formula & space group & method & result \\
\hline
VSnS$_2$Se$_2$ & P-3m1 & r2SCAN+rVV10 & average volume per atom 22.0 Å³/atom \\
CdHg$_3$TeSe$_3$ & Cm & PET-OMat-S (machine-learned potential) & transverse wave speed c$_T$ in a polycrystalline solid 1.432 km/s; Debye characteristic temperature from elastic data 150.6 K \\